Computed values

HgGeBi2 (I-42d), +1.6% uniaxial strain along [110], other dimensions held / mBEEF / DOS near EF (about ±0.2 eV): 0.186 states/eV per atom